DFT results

Crystal	System	Method	Remark	Result
aqueous-phase reaction of NH₂O⁻ with SiH(SiH₃)₂-SiH₃ (Si cluster model) that breaks the Si-Si bond	plus 3 explicit H2O, etchant conc. 1 M, proceeding associatively	ωB97M-V/C-PCM//B3LYP-D4	this method missed its lab check; the change with temperature is unreliable	log10 of the Eyring rate constant per bond (s⁻¹) at 80 °C and 1 M etchant 3.2
amorphous multicomponent oxide with In, Ga and Zn cations in a mole ratio of 3:1:1	O atom (bonded to 4 In; 3.27 Å from the defect) at an O vacancy (charge 0; the missing O was bonded to 3 In; nearest metals In at 1.7 Å, In at 2.0 Å, In at 2.6 Å, Zn at 3.3 Å and In at 3.6 Å)	r²SCAN	such values missed their lab check; a learned potential made the glass	C_Q (e²qQ/h) of ¹⁷O -2.31 MHz; η (EFG) 0.52
an interstitial O2 molecule in amorphous In-Ga-Zn oxide (In:Ga:Zn = 1:3:2)	-	HISS	a learned potential made the glass; not checked against measurements, and a related check on crystals missed	standard deviation over sites beside voids of the effective correlation energy U 0.57 eV
gaseous MoOF4⁺	doublet, cation of: tetrafluorooxomolybdenum	ωB97X-D3(BJ)	-	zero-point vibrational energy 0.325 eV; lowest harmonic vibrational wavenumber 49 cm-1; highest vibrational frequency in the harmonic approximation 1199 cm-1
Li_i in a-C:H with 36 at.% H	E_F − E_VBM = E_g/2	r²SCAN+rVV10 on r²SCAN geometries	not checked against measurements; the glass is a bond-switching model; no lower charge was tried; charge or spin leaves the guest in some cells	energetically favored charge state 0.00 e
hydroxylated α-cristobalite SiO₂(101) with 4.9 single silanols per nm²	etch step (*O)3SiF + HF(g) + H2O(g) → (*O)2SiF2 + *OH + H2O(g) (HF breaking the Si-O back bond, with H2O as the proton's relay), in-plane supercell area: 1.63 nm2	HSE06-D3(BJ)//r²SCAN+rVV10	not checked against measurements	E_ads of both molecules together before reaction (negative if bound) -1.26 eV; net reaction energy including product desorption, relative to the separated reactants 0.22 eV; ΔE_rxn (separated reactants → separated products, most favourable site found) -0.32 eV; reaction energy with products still adsorbed, relative to the separated reactants -0.28 eV
[Ga(C₂H₃O₂)(OH)(H₂O)₄]⁺ dissolved in water	octahedral, singlet, ligand bound by 1 carboxyl O; ligand, in any protonation state: acetate	B3LYP-D4/C-PCM with no outer waters	-	harmonic wavenumber of the highest-frequency mode 3820 cm-1
gas-phase dissociative electron attachment e⁻ + InMe(SH) → InMe + SH⁻	-	ωB97M-V//ωB97X-D3(BJ)	not checked against measurements	0 K thermochemical threshold energy -0.44 eV
amorphous multicomponent oxide with In, Ga and Zn cations in a mole ratio of 1:3:6	O atom (bonded to 3 Ga; 3.43 Å from the defect) at interstitial H (charge -1; as a hydroxyl; nearest metals Zn at 2.5 Å, Ga at 2.5 Å, In at 2.6 Å, Zn at 2.6 Å and Zn at 2.9 Å)	r²SCAN	not checked against measurements; a learned potential made the glass; metals trap two of the electrons, and in HSE06 such forms are almost never as stable as charge +1; includes a lasting rearrangement of the glass; without the cell's charged background, about 0.2 eV higher per unit of positive charge; with the core hole its sign may differ	initial-state contribution to the O 1s binding energy shift from the average over O atoms in the defect-free film 0.24 eV; initial-state O 1s core-level binding energy shift relative to the same atom in the defect-free structure -0.51 eV
boron interstitial in amorphous W₂N	largest interstitial voids as initial sites, relaxed, arithmetic mean over sites	PBEsol on r²SCAN geometries	the same calculation in r2SCAN missed its lab check; a learned potential made the glass; the glass settled further at some sites; other atoms move most in some hops; some hops don't start from their lowest state; a lower path may be missing; single hops understate the barrier to diffusion	lowest barrier for a single hop 1.07 eV; saddle-point solution energy of the lowest-barrier hop vs. bulk B 1.19 eV
H₃PO₄-aided Si-O hydrolysis step in aqueous etching of Ga silicate (cluster model Si(OH)₃-OGa(OH)₂(H₂O))	plus 3 explicit H2O, etchant conc. 1 M, proceeding associatively	ωB97M-V/SMD//B3LYP-D4	this method missed its lab check; in ωB97M-V/SMD it lies below a neighboring minimum, so is no barrier from that side; includes the metal's uptake of water; the metal may hold too few waters; forms with a further bridge, which can be much lower, were left out	ΔG‡(TS1) vs. separated reactants (Si–O formation, 25 °C) 44.0 kJ/mol
gas-phase dissociative electron attachment e⁻ + InMeF(dmp) → InMeF⁻ + dmp	dmp: 3-dimethylaminopropyl	r²SCAN-D4//ωB97X-D3(BJ)	not checked against measurements	0 K thermochemical threshold energy 1.24 eV
bare Mo(110)	surface Mo atom (bonded to 10 Mo, and to Cl of the adsorbate; level with the adsorbate-free surface's top heavy atom; one of 6 alike) beside intact adsorbed MoCl5, coverage 0.89 per nm²	r²SCAN on r²SCAN+rVV10 geometries	may be in another magnetic state; at best metastable, as a reacted form is lower	net Bader charge of the molybdenum atom in the ground state 0.10 e; q_Bader(Mo) with the core hole (hole charge included) -0.31 e; spread of initial-state Mo 3d5/2 binding-energy shifts over like sites (maximum minus minimum) 0.19 eV
amorphous InGaZnO₄ generated with a cooling rate of 3 K/ps	O atom (bonded to 1 Ga and 3 Zn at 1.85 to 2.12 Å), pristine structure from quench run 5	LAK on r²SCAN geometries	such values missed their lab check; a learned potential made the glass	C_Q (e²qQ/h) of ¹⁷O -3.18 MHz
reaction Ru(cymene)(tmm)* → Ru(CH2C(CH)CH2)(cymene)* + H* on Ru(0001)	cymene: p-cymene, tmm: trimethylenemethane	harmonic transition-state theory on rev-vdW-DF2	this method missed its lab check on barriers; the path may rise further; only an estimate, as no saddle converged	log10 k_fwd (s⁻¹) at 200 °C 6.9; log10 k_fwd (s⁻¹) at 300 °C 7.8; log10 k_fwd (s⁻¹) at 400 °C 8.5; log10 of the backward rate constant in site⁻¹ s⁻¹ at 300 °C and unit coverages -18.1; log10 of the reactive sticking coefficient at 300 °C 0.0
Si(100)-(2×1), with one OH and one H on each dimer, and every OH on the same side of the row	reaction O-H* + O-Si(SiCl3)Cl2* → (O)2Si(SiCl3)Cl* + HCl (later ligand exchange; following O-H* + Si2Cl6 → O-Si(SiCl3)Cl2* + HCl; the grafted Si is bonded to one O of the surface; SiCl3 = trichlorosilyl), 1.18 nm² cell	RPBE//r²SCAN+rVV10	not checked against measurements; includes a rearrangement after desorption; may be largely strain	desorption energy of the volatile product -0.84 eV